Computed values

| compound | space group | method | result |
|---|---|---|---|
| triclinic MgCd₄Se₄S | P1 | HSE06 | highest zone-centre vibration of the computed cell 322.2 cm⁻¹; energy of mixing from MgCd4S5 and MgCd4Se5 in the I-4 structure 1.076 meV/atom |
| orthorhombic TaPt₂Cu | Pmmm | HSE06 | bulk modulus 242 GPa |